First-principles data

When Ru3Si [P4/mmm] is calculated with DFT (PBEsol), the formation enthalpy is -0.28 eV per atom.
We ran DFT (PBEsol) on Ir3Si [P4/mmm] and found that its θD from the mean sound velocity is 356.9 K.
When CaAgMgSi2 [I-4m2] is calculated with DFT (r2SCAN) (remark: without LO-TO splitting), the highest-frequency Γ mode without LO–TO splitting is 458 cm⁻¹.
We ran TASK on CdGa2SiO6 [P-3m1] and found that its effective mass of electrons is 0.35 m_e.
When NaSiH [P21/m] is calculated with DFT (r2SCAN) (remark: without LO-TO splitting), the highest-frequency Γ mode without LO–TO splitting is 1881 cm⁻¹.
When CdCN2 [I-42d] (+1.5% biaxial strain in the (100) plane) is calculated with DFT (PBEsol), the calculated min. direct gap is 2.812 eV.
When Cu2ZnGeSeS2Te [Cm] is calculated with GAM, the volume is 23.3 Å3/atom.
When titanium orthosilicate [I-4m2] is calculated with hybrid DFT (HSE06), the calculated band gap is 3.72 eV.
We ran DFT (PBEsol) on NaLiAg2HfS4 [P-42m] and found that its εs is 6.7.
We ran DFT (r2SCAN) on LaAlTe2 [Pm] (-3.6% uniaxial strain along [001], other dimensions held) and found that its lowest zone-center optical phonon frequency (negative if imaginary) is 78.75 cm⁻¹.
When Hf3TiRh4Bi4 [P-43m] is calculated with DFT (r2SCAN), the lowest zone-center optical phonon frequency (negative if imaginary) is 70.18 cm⁻¹.
When BeAg2SnTe4 [I-4] is calculated with DFT (PBEsol), the largest normal-mode wavenumber at the simulation cell's Brillouin-zone center is 438.3 cm⁻¹ and the hole effective mass mh* harmonically averaged over directions is 0.244 m_e.